DFT results

[r2SCAN on r2SCAN+rVV10 geometries] clean Ir(111), surface Ir atom (bonded to 9 Ir, and to C of the adsorbate; 0.1 Å above the adsorbate-free surface's top heavy atom) beside intact adsorbed pyridine, 0.98 nm⁻² coverage: Bader charge of Ir (ground state) = 0.04 e, Bader charge of Ir (with the core hole, counting its charge) = -0.12 e